{"compound": "AuRhZr", "space_group": "I4mm, no. 107", "method": "DFT (r2SCAN)", "energy of formation [eV/atom]": -0.7}
{"compound": "MnTe3", "space_group": "P2_1/m, no. 11", "method": "hybrid DFT (HSE06)", "net moment [μB/atom]": 0.7}